r²SCANh predicts that ZrMgO3 (R3c, No. 161) has a magnetic moment of 0.00 μ_B/atom.
r²SCAN predicts that the (12-1) surface plane of Al2Zn3Ag4 (P-1, No. 2) has an E_vac − EF of 4.58 eV.
r²SCAN predicts that Sr6BiAlB6O18 (R-3, No. 148) has an ion-clamped dielectric constant (r²SCAN) of 3.18.
r²SCAN gives IrSnCa2O6 (P2_1/c, No. 14) a formation enthalpy of -2.15 eV/atom.
r²SCAN gives the (22-1) surface plane of Be2ZnTe3 (Cc, No. 9) a surface energy γ of 0.53 J/m2.
HSE06 gives CdMg2S3 (Cmc2_1, No. 36) a computed electronic band gap of 3.70 eV.
strained cells' levels (r²SCAN, without spin-orbit coupling) gives Ta8BaO14 (Pbam, No. 55) a hole deformation potential of 1.4 eV.
r²SCAN+rVV10 gives ZnMg2SeS2 (Cmc2_1, No. 36) a κL along a at room temperature (BTE, r2SCAN) of 10.22 W/mK, a b-axis lattice thermal conductivity at room temperature from the Boltzmann transport equation with r2SCAN of 10.46 W/mK, a κL,c(300 K) from DFT (r2SCAN) + phonon BTE of 12.62 W/mK, a Λ50 at room temperature (phonon BTE, r2SCAN) of 118.9 nm, an average LTC at room temperature excluding isotope scattering, from r2SCAN Boltzmann transport calculations of 11.49 W/mK and a relative weight of four-phonon processes in the scattering of heat-conducting phonons at room temperature (r2SCAN Boltzmann transport) of 9.7 %.
Boltzmann equation in the hybrid HSE06 predicts that V2Si2O7 (P-1, No. 2) (remark: without scattering by spins) has a κL anisotropy (max/min) at room temperature from the HSE06 phonon BTE of 1.05, a phonon thermal conductivity κph in the direction where it is lowest, from the Boltzmann equation with HSE06 at room temperature of 6.20 W/mK and an average lattice thermal conductivity at room temperature (HSE06) of 6.37 W/mK.
r²SCAN gives DyLi3P2 (P-3m1, No. 164) a formation enthalpy of -1.16 eV/atom.
r²SCAN predicts that Sr6N3I2Br (P-3m1, No. 164) has a bulk modulus B0 of 47 GPa.
r²SCAN predicts that the (0001) surface of Ac4N3 (R-3m) has an E_vac − EF of 3.54 eV.